Compound & Symmetry & System & Theory & Remark & Result \\
\hline
AgRhSe$_2$ & R$\bar{3}$m & - & rSCAN & - & R at 589 nm 50.62 %; real part of the complex refractive index at 589 nm 3.553; k (589 nm) 2.838; real part of the complex refractive index at 193 nm 1.597; k (193 nm) 1.521 \\
SrSbPO6 & P312 & - & r2SCAN meta-GGA & - & conduction-band effective mass 0.47 m_0 \\
HfTaPt$_{10}$ & C2/m & - & HSEsol & - & density of electronic states g(E) within roughly 0.4 eV on either side of the Fermi level 0.551 states/eV per atom \\
AgAl$_4$ & I4/mmm & - & r2SCAN meta-GGA & - & computed bandgap 0.00 eV \\
ordered Cd$_{0.75}$Zn$_{0.25}$S$_{0.125}$Se$_{0.875}$ & P3m1 & - & DFT (PBEsol) & - & computed minimum direct band gap 0.575 eV \\
InGa$_5$Sb$_6$ & R3 & ε$_{biax}$ = -2% in the (0001) plane & HSE06 hybrid DFT & - & computed minimum direct band gap 0.653 eV; E$_{strain}$ 10.14 meV per atom; average in-plane stress (tensile positive) -2.709 GPa \\
Na$_2$Li$_2$CaP$_2$ & R$\bar{3}$m & fixed Na$_2$Li$_2$SrP$_2$ cell & HSE06 hybrid DFT & - & computed bandgap 1.73 eV \\
InBPAs & P3m1 & - & r2SCAN meta-GGA & - & compression modulus 84 GPa \\
LiZn$_2$GaS$_4$ & I$\bar{4}$2m & - & AM05 & - & enthalpy of formation -0.87 eV atom⁻¹ \\
Ag5Li & Pmmm & on the lattice of Ag5Cu & DFT (PBEsol) & without LO-TO splitting & ω$_{max}$(Γ) 353 cm^-1 \\
ordered Ge$_{0.5}$Si$_{0.5}$ & Iba2 & - & PET-OMAD-S (machine-learned potential) & - & V/N 19.3 Å³ per atom \\
ordered Hg$_{0.4}$Zn$_{0.6}$S$_{0.2}$Se$_{0.8}$ & R3m & ε$_{biax}$ = +1.2% in the (11$\bar{2}$0) plane & PET-OMAD-S (machine-learned potential) & without LO-TO splitting & ω$_{max}$(Γ) 299 cm^-1 \\
ZrPt$_2$ & I4/mmm & - & HISS & - & computed bandgap 0.00 eV \\
Hf$_5$Ta & P$\bar{6}$2m & - & r2SCAN meta-GGA & without LO-TO splitting & ω$_{max}$(Γ) 161 cm^-1 \\
TiAlH6 & R-3 & - & DFT-LDA & - & density of electronic states g(E) within roughly 0.2 eV on either side of the Fermi level 0.301 states/eV per atom \\
ordered BeMg$_{0.5}$Hg$_{0.5}$Se$_2$ & I$\bar{4}$ & - & DFT (PBEsol) & - & Θ$_D$ (elastic) 271.9 K \\